Computed values

crystal & symmetry & case & functional & min. optical phonon freq. at Γ (imag. as negative) [cm⁻¹] \\
\hline
SbAlPAs & Pmm2 & - & PBEsol & 85.00 \\
δ′-LiAl3 & Pm-3m & - & PBEsol & 213.7 \\
Ti & P6/mmm & at 2 GPa & PBEsol & 138.0 \\
Mg₂AsBr & R3m & at p = 6 GPa & vdW-DF-cx & 54.37 \\
monoclinic YGaO$_{3}$ & C2/m & - & SevenNet-l3i5 (machine-learned potential) & 85.49 \\
Al3As2Sb & I-4m2 & - & PBE & 72.75 \\
Sr2ZrVO6 & P4/mmm & - & PET-OMat-S (machine-learned potential) & -282.1 \\
tetragonal PbSb & P4/mmm & - & PET-OMat-S (machine-learned potential) & -26.15 \\
B2 RuAl & Pm-3m & +0.5% biaxial strain in the (111) plane & PBEsol & 314.5 \\
tetragonal SiPdGe & P4/nmm & - & PBE & -150.9 \\
trigonal HfZrTiO$_{6}$ & P3m1 & - & MACE-MPA-0 (machine-learned potential) & -90.14 \\
hexagonal InGaSSe & P-6m2 & - & LDA & 20.21 \\